Simulation summary

We ran r²SCAN+D4 on Ga2MgSe2Te2 in P1 and found that its formation energy from the elements is -0.7 eV/atom.